Calculated properties

HSE06+D3(BJ) gives a complex of one sulfur vacancy and 2 hydrogen atoms near the interface of amorphous HfO2 on single-layer MoS2 (1.5 Å into the monolayer MoS2 from interface 1) (remark: one site in one model; the passivant doesn't stay bonded at the defect; its depth differs with its charge) a net spin moment (charge state +2) of 0.00 μB.

HSE06 predicts that O_C near the interface of SiO2 with the polar (0001) and (000-1) faces of 4H-SiC (6.2 Å into the 4H-SiC from interface 2, the C face, (000-1), of 4H-SiC against SiO2, at a site bonded to 4 Si) (remark: one site in one model) has a net spin moment (charge state +1) of 1 μB, a length of the O atom's shortest bond, to Si (charge state +1) of 1.815 Å, an intrinsic atomic orbital (IAO) charge of the O atom (charge state +1) of -0.79 e and a largest Hirshfeld spin of one atom, on Si (charge state +1) of 0.38 μB.

HSE06 predicts that substitutional Zn on an Hf site near the amorphous HfO2/amorphous In3GaZn2O8 interface (1.7 Å into the amorphous HfO2 from interface 2, at a site bonded to 6 O) (remark: one site in one model) has a net spin moment (charge state +1) of 1 μB, a length of the Zn atom's shortest bond, to O (charge state +1) of 1.919 Å, an intrinsic atomic orbital (IAO) charge of the Zn atom (charge state +1) of 1.54 e and a largest Hirshfeld spin of one atom, on O (charge state +1) of 0.68 μB.

HSE06 predicts that an O vacancy with 2 N in place of 2 O beside it near the interface of orthorhombic HfO2(100) on amorphous SiO2 (0.3 Å into the orthorhombic HfO2 from interface 1) (remark: one site in one model) has a net spin moment (charge state +4) of 0.00 μB.

HSE06 gives a Ga vacancy near the SiO2/GaN(1-100) interface (1.5 Å into the GaN from interface 2, at a site bonded to 4 N) (remark: one site in one model; the defect moves or rebonds away from this site) a net spin moment (charge state +4) of 1 μB, a shortest distance across the vacancy, N-N (charge state +4) of 1.10 Å and a largest Hirshfeld spin of one atom, on N (charge state +4) of 0.73 μB.

HSE06 predicts that V_O with added N near the a-HfO2/a-Al2O3 interface (0.1 Å into the amorphous Al2O3 from interface 1) (remark: one site in one model; its depth differs with its charge) has a net spin moment (charge state +1) of 0.00 μB, a length of the N atom's shortest bond, to O (charge state +1) of 1.466 Å and an intrinsic atomic orbital (IAO) charge of the N atom (charge state +1) of -0.70 e.